First-principles data

* Lu2TaNbO8 (space group P2): DFT-PBEsol average electron effective mass 3.96 m0
* Li3N (space group P6/mmm), Pt dopant on a Li site (PtLi) (2-fold site), +1% biaxial strain in the (0001) plane, 1/24 doping: rSCAN (remark: doubtful) calculated largest Eg near the Fermi energy 0.416 eV; vs lab value: undoped Li3N (P6/mmm): band gap 2.2 eV (300 K)
* Ti3Cu2Al(010) (space group Pmmn), d_slab = 16.7 Å: DFT (LDA) work function Φ 4.01 eV
* TiAlN2 (space group P3m1): DFT-PBEsol lattice parameter a 3.156 Å, c-axis lattice parameter 5.225 Å, density 3.790 g/cm³, avg. NN distance rNN 1.920 Å, min. internuclear distance 1.904 Å
* ordered Ga0.6Al0.4Sb, (11-20) film, film thickness ~9 Å, {110}-oriented with respect to the parent cubic axes, As in place of the outermost Sb: DFT-PBE calculated direct band gap 0.806 eV
* ThTe2I2 (space group C2/m), sheet, layer count 2: DFT-HSE06 E_vac − E_CBM 4.07 eV
* InGaSeTe (space group P3m1), sheet, layer count 4: PBE+D3(BJ) cleavage energy Ecl 0.34 J/m²
* ThTi2O6 (space group C2/c), In substituting for Ti, 25% In: DFT-PBEsol calculated largest Eg near the Fermi energy 3.147 eV, calculated energy of the lowest unoccupied state relative to the highest occupied state 0.000 eV
* Sr4Hf4Pb4BiAs (space group P1): DFT-PBE volume per atom 29.6 Å^3/atom
* RuNiAl2(110) (space group P4/mmm), d_slab = 8.5 Å: DFT (LDA) calculated bandgap energy 0.00 eV
* In2GaSb3(010) (space group Imm2), d_slab = 13.5 Å: PBE+D3 ionization energy 4.40 eV
* GdN (space group Fm-3m), (001) surface, 4.9 Å film: DFT-PBEsol density of electronic states g(E) within roughly 0.2 eV on either side of the Fermi level 0.020 states/eV per atom, spin polarisation near the Fermi level 91.35 %, largest atomic spin magnetic moment 6.797 μB